Simulation summary

| Crystal | Case | Theory | Remark | Result |
|---|---|---|---|---|
| rearranged form of amorphous SiO2 with F | one impact of a neutral 25 eV Ar atom, incident along the normal, on a line that passes 0.81 Å from F at the top and 1.47 Å from Si 1.3 Å below the top, slab at 0 K, depths below the host's highest atom, negative above it | r²SCAN molecular dynamics | one trajectory, not a mean; a learned potential made the glass | projectile nearest-neighbour distance after 37.2 fs 2.75 angstrom; projectile nearest-neighbour distance after 47.2 fs 2.85 angstrom; projectile nearest-neighbour distance after 98.4 fs 2.00 angstrom; projectile nearest-neighbour distance after 235.2 fs 2.54 angstrom; projectile nearest-neighbour distance after 352 fs 2.50 angstrom; projectile nearest-neighbour distance after 522.2 fs 3.55 angstrom |
| dissociation of CH2C(C)CH2* into CH2CC* and CH2* on Mo/N-terminated β-Mo2N(001) | - | RPBE//rev-vdW-DF2 | the program warned about an electronic state | reaction barrier measured from the adsorbed reactant 1.70 eV |